First-principles data

We ran PBE on ordered In0.5Al0.5N [Pm, monoclinic] and found that its density is 5.342 g/cc, its mean nearest-neighbour distance is 1.978 angstrom, its length of lattice vector a is 5.821 angstrom, its lattice parameter b is 3.334 angstrom, its c-axis lattice parameter is 10.88 angstrom and its lattice angle β of the conventional cell is 90.25 °.
When a neutral Se vacancy (site 1 of 3) in WMoSe3Te [P3m1] (24-atom cell) is calculated with LDA, the computed largest Eg near the Fermi energy is 0.222 eV and the computed energy of the lowest unoccupied state relative to the highest occupied state is 0.222 eV.
We ran PBE on TaWMo2N4 (tantalum tungsten molybdenum nitride) [P3m1, trigonal] and found that its density of states within about 0.4 eV of the Fermi energy is 0.351 states/eV per atom.
When the (100) surface of InGaAlN3 [P21] (9.8 Å film) is calculated with PBEsol, the computed lowest direct band-gap energy E_dir is 1.349 eV.
When a neutral P vacancy in Al2PAs [P-4m2] (64-atom cell) is calculated with PBEsol, the net μ_spin per cell is 1 Bohr magnetons and the maximum site-projected spin moment is 0.042 Bohr magnetons.
When ordered In0.8Ga0.2P [R3m, rhombohedral] is calculated with PET-OMat-S (machine-learned potential), the K0 is 60 GPa.
We ran PBEsol on a Hf-on-Nb substitution (Hf(Nb)) in Li2NbBiO6 (lithium niobium bismuth oxide) [R3, rhombohedral] (site fraction 1/4) and found that its net μ_spin per cell is 0.994 Bohr magnetons and its maximum site-projected spin moment is 0.099 Bohr magnetons.
When a N-on-O substitution (N(O)) (site 4 of 4) in CdInAlO4 (cadmium indium aluminum oxide) [R3m, rhombohedral] (site fraction 1/16) is calculated with PBEsol, the net μ_spin per cell is 0.999 Bohr magnetons and the maximum site-projected spin moment is 0.441 Bohr magnetons.
When a (11-20) slab of ordered Ta0.5Nb0.5P [P-6m2, hexagonal] (film thickness 4.9 Å) is calculated with PBEsol, the density of states within about 0.2 eV of the Fermi energy is 0.972 states/eV per atom.
We ran PBEsol0 on indium trifluoride (InF3) [R-3c, rhombohedral] and found that its computed largest Eg near the Fermi energy is 7.065 eV and its computed energy of the lowest unoccupied state relative to the highest occupied state is 7.065 eV. In the lab, it shows a band gap of 8.2 eV.
We ran r2SCAN on a two-dimensional crystal of Bi2Sb4Se6Te3 [C2/m, monoclinic] (1 layer thick) and found that its electron affinity is 4.6 eV.
We ran PET-MAD-S 1.6 (machine-learned potential) on TiTaRu2 intermetallic [P4/mmm, tetragonal] and found that its cell volume per atom is 15 Å³/atom.
When the (010) surface of TaNb [Cmmm] (4.6 Å film) is calculated with PBEsol, the surface energy per unit area is 2.5 J/m^2.
We ran PBEsol on a two-dimensional crystal of CdPb2Br6 (cadmium lead bromide) and found that its electron affinity is 3.9 eV.
When Bi substituting for Si (site 4 of 4) in Sn2Si4C5Ge [P3m1] (6.25% Bi) is calculated with r2SCAN, the length of lattice vector a is 3.392 angstrom, the c-axis lattice parameter is 17.04 angstrom, the mean dopant-site bond length (CN = 3) is 2.353 angstrom and the lattice volume change on a per-atom basis is 3.004 %.
When a Cd-on-In substitution (Cd(In)) in InBP2 [P3m1, trigonal] (site fraction 1/9) is calculated with PBEsol, the density of states within about 0.4 eV of the Fermi energy is 0.165 states/eV per atom.
When a (11-20) slab of cadmium tin diphosphide (CdSnP2) [P3m1, trigonal] (film thickness 8.3 Å) is calculated with PBEsol, the ionization potential is 5.1 eV.
When a B-on-Si substitution (B(Si)) in ordered Ge2.5Si0.5C [R3m, rhombohedral] (site fraction 1/4) is calculated with PBE, the density of states within about 0.4 eV of the Fermi energy is 0.090 states/eV per atom.
We ran HSE06@PBE on a two-dimensional crystal of zinc(II) chloride (ZnCl2) [R-3m, rhombohedral] (1 layer thick) and found that its computed lowest direct band-gap energy E_dir is 6.065 eV.
When Pd3Pt5 intermetallic [I4/mmm, tetragonal] is calculated with LDA, the density of states within about 0.4 eV of the Fermi energy is 1.514 states/eV per atom.
We ran PBE+D3 on ordered Cs0.25Rb0.75H [Pm-3m, cubic] and found that its electron effective mass is 0.49 m_e.
When a two-dimensional crystal of Al4Ga2Se3S3 is calculated with r2SCAN (remark: doubtful: the cell and its end members may not have kept one structure), the mixing energy relative to isostructural Al2SeS and Ga2SeS sheets is -14.77 meV per atom.
When barium carbonate (BaCO3) [C2/m, monoclinic] is calculated with PBEsol, the shortest interatomic distance is 1.282 angstrom.
We ran PBE on a sheet of HfSSe and found that its ionization potential is 5.6 eV.
We ran vdW-DF-cx on the (110) surface of AgPS3 [C2/m] (22.6 Å film) and found that its electron affinity is 4.1 eV.
We ran vdW-DF-C09 on Nb3W5Se8S8 [P1, triclinic] (remark: doubtful) and found that its density of states within about 0.4 eV of the Fermi energy is 0.375 states/eV per atom.
When the neutral Li self-interstitial (Li(i)) in Na2LiRh3O6 (sodium lithium rhodium oxide) [C2/m, monoclinic] (relative to the pure elements, supercell of 36 atoms) is calculated with r²SCAN+D3(BJ) (remark: doubtful: it includes the strain energy of another functional's geometry), the formation enthalpy is 0.9 eV.
We ran revTPSS on ordered Ti3Ta0.5Nb0.5Si4 [Cmmm, orthorhombic] (remark: doubtful: it includes the strain energy of another functional's geometry) and found that its E_f is -0.6 eV/atom.
We ran PET-OMat-S (machine-learned potential) on Cr substituting for W in WSiC2 [R3m] (1 in 7) and found that its energy of substitution is -0.2 eV.
When ordered NaTa0.5Nb0.5S3 [R3, rhombohedral] is calculated with PBE, the density is 3.892 g/cc, the mean nearest-neighbour distance is 2.406 angstrom, the length of lattice vector a is 6.699 angstrom, the c-axis lattice parameter is 16.87 angstrom and the Na–neighbour distance averaged over the 6 closest atoms is 2.921 angstrom.
When the (001) surface of Co [Fd-3m] (6.0 Å film) is calculated with MEAM (force field), the surface energy per unit area is 2.0 J/m^2. As measured, Co (Fm-3m) has a mean surface energy of 2.282 J/m² (high temperature, near melting point).
We ran LDA on a Sb-on-S substitution (Sb(S)) (next to 3 In) in 3R-indium zinc sulfide (doped with 25% antimony) (remark: doubtful) and found that its net μ_spin per cell is 0.184 Bohr magnetons and its maximum site-projected spin moment is 0.071 Bohr magnetons.